First-principles data

Q: What does DD-r2SCAN give for a pair made of oxygen substituting for nitrogen and carbon substituting for nitrogen in AlN (energetically preferred configuration in each charge state) (remark: not checked against measurements)?
A: The minimum principal component of the elastic dipole tensor for q = 0 (positive = expansive) is 2.9 eV, the intermediate eigenvalue of the elastic dipole tensor in charge state 0 (positive for lattice expansion) is 4.4 eV and the maximum eigenvalue of the elastic dipole tensor Pij for q = 0 (positive = expansive) is 5.3 eV.

Task: estimate the HSE06 result for Mg on Hf's site next to interstitial H in monoclinic HfO2 (P21/c) (in its lowest form at each charge) (remark: the pair may not be bound; not checked against measurements).
Answer: minimum principal component of the elastic dipole tensor, charge state -3, Fermi level at the valence band maximum (positive for expansion) -1.4 eV, second-largest principal value of the elastic dipole tensor Pij at q = -3 with the Fermi level at the valence band edge (positive sign for expansion) 3.0 eV and largest principal value of the elastic dipole tensor in charge state -3 with the Fermi level at the VBM (positive for lattice expansion) 17.7 eV

Task: estimate the HSE06 result for S on N's site next to a vacancy of N in wurtzite GaN (P63mc) (in the lowest form on its migration path) (remark: the pair may not be bound; a rival form or path lies close; not checked against measurements).
Answer: minimum principal component of the elastic dipole tensor, charge state +2, Fermi level at the valence band maximum (positive for expansion) 13.2 eV, second-largest principal value of the elastic dipole tensor Pij at q = +2 with the Fermi level at the valence band edge (positive sign for expansion) 15.4 eV and largest principal value of the elastic dipole tensor in charge state +2 with the Fermi level at the VBM (positive for lattice expansion) 18.3 eV

Q: What does HSE06 give for a pair made of a vacancy and substitutional zinc in Si (energetically preferred configuration in each charge state)?
A: The minimum principal component of the elastic dipole tensor for q = 0 (positive = expansive) is -22.0 eV, the intermediate eigenvalue of the elastic dipole tensor in charge state 0 (positive for lattice expansion) is -10.6 eV and the maximum eigenvalue of the elastic dipole tensor Pij for q = 0 (positive = expansive) is -10.6 eV.

Q: What does HSE06 give for a pair made of hydrogen in an interstitial position and lithium substituting for gallium in monoclinic Ga₂O₃ (energetically preferred configuration in each charge state) (remark: the supercell may bias an open shell's anisotropy; not checked against measurements)?
A: The minimum principal component of the elastic dipole tensor for q = 0 (positive = expansive) is -1.7 eV, the intermediate eigenvalue of the elastic dipole tensor in charge state 0 (positive for lattice expansion) is 2.5 eV and the maximum eigenvalue of the elastic dipole tensor Pij for q = 0 (positive = expansive) is 6.7 eV.

Task: estimate the r2SCAN result for carbon substituting for oxygen in HfZrO₄ (Pc) (atomically ordered alloy, global-minimum geometry for each charge state q) (remark: not checked against measurements).
Answer: minimum principal component of the elastic dipole tensor, charge state +2, Fermi level at the valence band maximum (positive for expansion) 3.0 eV, second-largest principal value of the elastic dipole tensor Pij at q = +2 with the Fermi level at the valence band edge (positive sign for expansion) 6.1 eV and largest principal value of the elastic dipole tensor in charge state +2 with the Fermi level at the VBM (positive for lattice expansion) 11.8 eV

Task: estimate the DD-r2SCAN result for interstitial O next to interstitial O in beta-Si3N4 (P63/m) (in its lowest form at each charge) (remark: not checked against measurements).
Answer: minimum principal component of the elastic dipole tensor, charge state -2, Fermi level at the valence band maximum (positive for expansion) 7.0 eV, second-largest principal value of the elastic dipole tensor Pij at q = -2 with the Fermi level at the valence band edge (positive sign for expansion) 15.3 eV and largest principal value of the elastic dipole tensor in charge state -2 with the Fermi level at the VBM (positive for lattice expansion) 35.2 eV

Q: What does HSEsol give for Sn on Ga's site next to Zn on Ga's site in InGaZnO4 (P2/m) (with its cations ordered, in its lowest form at each charge) (remark: the supercell may bias an open shell's anisotropy; not checked against measurements)?
A: The minimum principal component of the elastic dipole tensor, charge state +1, Fermi level at the valence band maximum (positive for expansion) is 11.8 eV, the second-largest principal value of the elastic dipole tensor Pij at q = +1 with the Fermi level at the valence band edge (positive sign for expansion) is 12.7 eV and the largest principal value of the elastic dipole tensor in charge state +1 with the Fermi level at the VBM (positive for lattice expansion) is 16.1 eV.

Task: estimate the r2SCAN result for fluorine in an interstitial position in α-quartz SiO₂ (energetically preferred configuration in each charge state) (remark: the supercell may bias an open shell's anisotropy; not checked against measurements).
Answer: minimum principal component of the elastic dipole tensor for q = 0 (positive = expansive) -0.9 eV, intermediate eigenvalue of the elastic dipole tensor in charge state 0 (positive for lattice expansion) 5.9 eV and maximum eigenvalue of the elastic dipole tensor Pij for q = 0 (positive = expansive) 10.7 eV

Q: What does HSE06 give for a pair made of oxygen substituting for carbon and boron substituting for silicon in 4H-SiC (P6₃mc) (energetically preferred configuration in each charge state) (remark: not checked against measurements)?
A: The minimum principal component of the elastic dipole tensor, charge state +1, Fermi level at the valence band maximum (positive for expansion) is -18.3 eV, the second-largest principal value of the elastic dipole tensor Pij at q = +1 with the Fermi level at the valence band edge (positive sign for expansion) is -12.8 eV and the largest principal value of the elastic dipole tensor in charge state +1 with the Fermi level at the VBM (positive for lattice expansion) is 3.0 eV.

Task: estimate the HSE06 result for interstitial H in CaF2 (Fm-3m) (in the lowest form on its migration path) (remark: not checked against measurements).
Answer: minimum principal component of the elastic dipole tensor, charge state +1, Fermi level at the valence band maximum (positive for expansion) 1.2 eV, second-largest principal value of the elastic dipole tensor Pij at q = +1 with the Fermi level at the valence band edge (positive sign for expansion) 2.1 eV and largest principal value of the elastic dipole tensor in charge state +1 with the Fermi level at the VBM (positive for lattice expansion) 7.5 eV

Task: estimate the PBEsol result for Cl on O's site next to a vacancy of O in α-Al2O3 (R-3c) (in the lowest form on its migration path) (remark: a rival form or path lies close; not checked against measurements).
Answer: minimum principal component of the elastic dipole tensor, charge state +1, Fermi level at the valence band maximum (positive for expansion) 7.4 eV, second-largest principal value of the elastic dipole tensor Pij at q = +1 with the Fermi level at the valence band edge (positive sign for expansion) 11.1 eV and largest principal value of the elastic dipole tensor in charge state +1 with the Fermi level at the VBM (positive for lattice expansion) 23.6 eV

Q: What does HSE06 give for a pair made of nitrogen substituting for oxygen and carbon substituting for oxygen in monoclinic ZrO₂ (P2₁/c) (energetically preferred configuration in each charge state) (remark: the supercell may bias an open shell's anisotropy; not checked against measurements)?
A: The minimum principal component of the elastic dipole tensor, charge state +2, Fermi level at the valence band maximum (positive for expansion) is 1.4 eV, the second-largest principal value of the elastic dipole tensor Pij at q = +2 with the Fermi level at the valence band edge (positive sign for expansion) is 3.2 eV and the largest principal value of the elastic dipole tensor in charge state +2 with the Fermi level at the VBM (positive for lattice expansion) is 7.7 eV.